First-principles data

With HSE06@PBE, we obtain for monoclinic In4S5Se (space group C2) (at 2 GPa) (remark: doubtful: the step to a band edge, which was taken from another method's bands, may not hold here) a theoretical lowest direct bandgap of 1.101 eV. With GGA-PBEsol, we obtain for a free-standing 2D crystal of CdF4Zn (+1.2% uniaxial strain along a shortest lattice vector) a theoretical lowest direct bandgap of 3.948 eV. With GLLB-SC, we obtain for high-temperature clinoenstatite (MgSiO3) (space group C2/c) (at 2.5 GPa) a theoretical lowest direct bandgap of 8.729 eV. As measured, MgSiO3 (enstatite, Pbca) at ambient pressure has a band gap of 8.8 eV (300 K, normal-incidence specular reflectance). Calculations on tetragonal O5SnW (space group I4mm) (on the lattice of TiWO5) with r²SCAN yield a theoretical lowest direct bandgap of 3.314 eV. With GGA-PBEsol, we obtain for orthorhombic O6Sr2TiZr (space group Amm2) (at 2 GPa) a theoretical lowest direct bandgap of 2.969 eV. With GGA-PBEsol, we obtain for In3Al5N8 (space group P3m1) (+0.75% shear strain between [1-100] and [0001]) a theoretical lowest direct bandgap of 0.391 eV. With GGA-PBE, we obtain for orthorhombic BrClTl2 (space group Amm2) a theoretical lowest direct bandgap of 2.228 eV. With HSE, we obtain for tetragonal Cl4Cs2KLi (space group P4mm) a theoretical lowest direct bandgap of 5.361 eV. Calculations on tetragonal BaClSbSr (space group P4/mmm) with r²SCAN (remark: doubtful: the gap is so narrow that the bands may be crossed or inverted) yield a theoretical lowest direct bandgap of 0.078 eV. With SCAN, we obtain for Sr2ScTaO6 (space group C2/c) a theoretical lowest direct bandgap of 3.959 eV. With PBE0, we obtain for trigonal C5Si3Ti2 (space group P3m1) (at 8 GPa) a theoretical lowest direct bandgap of 2.626 eV. With WC, we obtain for rhombohedral AgLuS2 (space group R-3m) a theoretical lowest direct bandgap of 2.144 eV.